| Crystal | Space group | System | Functional | Mean atomic volume [A^3/atom] |
|---|---|---|---|---|
| ordered GaP₀.₂₅As₀.₅Sb₀.₂₅ | No. 82 | -1% [110] uniaxial strain | LC-ωPBE | 22.2 |
| ordered AgIn₀.₅Ga₀.₅SeTe | No. 5 | biaxial ε_∥ = +1%, (001) plane | r2SCAN meta-GGA | 29.7 |
| Pd2Au2Al | I4/mmm | - | optB88-vdW | 16.0 |
| rubidium sodium phosphide RbNa₂P | No. 225 | - | DFT (PBEsol) | 24.5 |
| HfS | P63/mmc | - | rSCAN | 16.9 |
| CuAgAl₂Se₂Te₂ | No. 1 | - | HISS | 25.9 |
| intermetallic Co₃Al | No. 225 | - | r2SCAN meta-GGA | 11.3 |
| ordered Sn₀.₅Ge₀.₅O₂ | No. 47 | - | MACE-MPA-0+D3(BJ) (machine-learned potential) | 11.1 |